We ran DFT (r2SCAN) on the recoil ejection of TiF from the surface of initially bare TiN(100), then modified (N replaced by 3 F: 1.4 per nm²) (kick along the outward normal to the group TiF as a whole, which has 4 Ti-N and 1 Ti-F bonds to the surface and whose Ti lies 1.79 Å below the highest atom, 0.71 nm² cell at 0 K) (remark: not checked against measurements) and found that its neutral TiF removal energy at frozen geometry is 7.15 eV. When the recoil ejection of SiH3 from the surface of H-passivated Si(110) (one H per top Si) with 9.6 per nm² of supplementary H (kick along the outward normal to the group SiH3 as a whole, which has 1 Si-Si bond to the surface and whose Si lies 2.44 Å below the highest atom, 1.25 nm² cell at 0 K) is calculated with PBEsol on r2SCAN geometries (remark: the same calculation in r2SCAN missed its lab check on differences between elements' cohesive energies), the neutral SiH3 removal energy at frozen geometry is 3.39 eV. We ran HSE06 on r2SCAN geometries on the recoil ejection of HfCl from the surface of monoclinic HfO2(-111), initially bare, with O replaced by 2 Cl at 0.8 per nm² (kick along the outward normal to the group HfCl as a whole with ligands that it shared with its neighbours, which has 6 Hf-O and 1 Cl-Hf bonds to the surface and whose Hf lies 2.45 Å below the highest atom, 1.31 nm² cell at 0 K) (remark: not checked against measurements) and found that its neutral HfCl removal energy at frozen geometry is 21.67 eV. We ran HSE06 on r2SCAN geometries on the recoil ejection of N from the surface of GaN(0001) with θ(Cl) = 3/4 ML, 1 ML being one per top Ga (kick along the outward normal to the N atom, which has 4 N-Ga bonds to the surface and lies 2.76 Å below the highest atom, 1.05 nm² cell at 0 K) (remark: not checked against measurements) and found that its energy to remove a neutral N atom to infinity without relaxation is 8.71 eV. We ran r2SCAN+rVV10 on r2SCAN geometries on the recoil ejection of SH from the surface of monolayer of MoS2 to which 1.4 H per nm² have been added (kick along the outward normal to the group SH as a whole, which has 3 S-Mo bonds to the surface and whose S lies 1.06 Å below the highest atom, 1.40 nm² cell at 0 K) (remark: not checked against measurements) and found that its neutral SH removal energy at frozen geometry is 3.26 eV. We ran r2SCAN+rVV10 on r2SCAN geometries on the recoil ejection of O from the surface of initially bare cubic TaN(100), then modified (added O: 5.2 per nm²) (kick along the outward normal to the O atom, which has 2 O-Ta bonds to the surface and is outermost, 0.77 nm² cell at 0 K) (remark: not checked against measurements; r2SCAN probably overstates the slab's magnetism) and found that its energy to remove a neutral O atom to infinity without relaxation is 8.12 eV. When the recoil ejection of F from the surface of bare p(2×2) buckled-dimer (100) surface of germanium modified by adding 1.6 HF per square nanometer (kick along the outward normal to the F atom, which has 1 F-Ge bond to the surface and is outermost, 1.28 nm² cell at 0 K) is calculated with RPBE on r2SCAN geometries (remark: the same calculation in r2SCAN missed its lab check on differences between elements' cohesive energies), the energy to remove a neutral F atom to infinity without relaxation is 4.67 eV. We ran PBEsol on r2SCAN geometries on the recoil ejection of ZnF from the surface of wurtzite-phase ZnO (10-10), bare prior to replacing O with 2 F (0.7 per square nanometre) (kick along the outward normal to the group ZnF as a whole with ligands that it shared with its neighbours, which has 2 Zn-O, 1 Zn-F and 1 F-Zn bonds to the surface and whose Zn lies 1.36 Å below the highest atom, 1.34 nm² cell at 0 K) (remark: not checked against measurements) and found that its neutral ZnF removal energy at frozen geometry is 5.92 eV. When the recoil ejection of O from the surface of pristine Al(100) after an uptake of 6.3 O atoms nm⁻² (kick along the outward normal to the O atom, which has 3 O-Al bonds to the surface and is outermost, 1.27 nm² cell at 0 K) is calculated with DFT (r2SCAN) (remark: this method missed its lab check on differences between elements' cohesive energies), the energy to remove a neutral O atom to infinity without relaxation is 8.77 eV. When the recoil ejection of F from the surface of initially bare diamond(100), with symmetric dimers (2×1), then modified (added F: 15.8 per nm²) (kick along the outward normal to the F atom, which has 1 F-C bond to the surface and is outermost, 1.01 nm² cell at 0 K) is calculated with RPBE on r2SCAN geometries (remark: the same calculation in r2SCAN missed its lab check on differences between elements' cohesive energies), the energy to remove a neutral F atom to infinity without relaxation is 4.49 eV. We ran RPBE on r2SCAN geometries on the recoil ejection of SiO from the surface of (10-10) surface of β-phase Si3N4, originally clean, then O-substituted (2 N replaced by 3 O, 0.8 per nm²) (kick along the outward normal to the group SiO as a whole with ligands that it shared with its neighbours, which has 3 Si-N and 1 O-Si bonds to the surface and whose Si lies 1.21 Å below the highest atom, 1.32 nm² cell at 0 K) (remark: not checked against measurements) and found that its neutral SiO removal energy at frozen geometry is 10.15 eV. We ran PBEsol on r2SCAN geometries on the recoil ejection of F from the surface of surface-fluorinated monoclinic ZrO2(-111) (F areal density 18.0 nm⁻²) (kick 25° from the outward normal at a random open azimuth to the F atom, which has 1 F-Zr bond to the surface and is outermost, 1.33 nm² cell at 0 K) (remark: not checked against measurements) and found that its energy to remove a neutral F atom to infinity without relaxation is 6.95 eV. When the recoil ejection of ZnF from the surface of amorphous InGaZnO4 after 3.4 per nm² O-to-2 F replacements on the bare surface (kick along the outward normal to the group ZnF as a whole with ligands that it shared with its neighbours, which has 2 Zn-O, 2 Zn-F and 1 F-Ga bonds to the surface and whose Zn lies 1.20 Å below the highest atom, 1.16 nm² cell at 0 K) is calculated with r2SCAN+rVV10 on r2SCAN geometries (remark: not checked against measurements; a learned potential made the glass), the neutral ZnF removal energy at frozen geometry is 9.00 eV. When the recoil ejection of H from the surface of rearranged form of amorphous SiO2 with free OH, then modified (added HF: 5.5 per nm²) (kick along the outward normal to the H atom and not to its ligands, which has 1 H-F bond to the surface or its ligands and lies 2.42 Å below the highest atom, 1.45 nm² cell at 0 K) is calculated with RPBE on r2SCAN geometries (remark: not checked against measurements; a learned potential made the glass), the energy to remove a neutral H atom to infinity without relaxation is 5.64 eV. When the recoil ejection of Si from the surface of Si0.5Ge0.5(100)-p(2×2) (clean, buckled dimers) (kick along the outward normal to the Si atom, which has 2 Si-Si and 1 Si-Ge bonds to the surface and lies 0.94 Å below the highest atom, 1.22 nm² cell at 0 K) is calculated with r2SCAN+rVV10 on r2SCAN geometries (remark: not checked against measurements), the energy to remove a neutral Si atom to infinity without relaxation is 6.43 eV. When the recoil ejection of O from the surface of fluorinated bixbyite Y2O3(111), with 9.3 F per nm² (kick along the outward normal to the O atom, which has 3 O-Y bonds to the surface and lies 0.35 Å below the highest atom, 1.94 nm² cell at 0 K) is calculated with HSE06 on r2SCAN geometries (remark: not checked against measurements), the energy to remove a neutral O atom to infinity without relaxation is 9.58 eV.